{"formula": "BeTl2Te2", "sg": "P-4m2, #115", "xc": "r2SCAN+rVV10", "V/N [Å^3/atom]": 29.0}